Calculated properties

Compound  Symmetry  Case  Theory  E_ads(CO, molecular) (MLIP energies and geometries) [eV]
Ni3Pt2  P-1  (01-1) surface  PET-MAD  -2.40
Tm₂Mo₂C₃  C2/m  (311̄) surface plane  PET-MAD  -2.58
beta-WB  Cmcm  (111) surface  PET-MAD  -1.68
Ti₂InN MAX phase  -  (0001) surface plane  PET-MAD  -3.10